Formula & Space group & Functional & Stiffness matrix element C$_{11}$ [GPa] & Stiffness matrix element C$_{12}$ [GPa] & Stiffness matrix element C$_{13}$ [GPa] & Stiffness matrix element C$_{22}$ [GPa] & Stiffness matrix element C$_{23}$ [GPa] & Stiffness matrix element C$_{33}$ [GPa] \\
\hline
WOF$_{3}$ & P2$_{1}$2$_{1}$2$_{1}$ & r2SCAN+U & 40.2 & 28.0 & 18.5 & 92.4 & 32.2 & 74.9 \\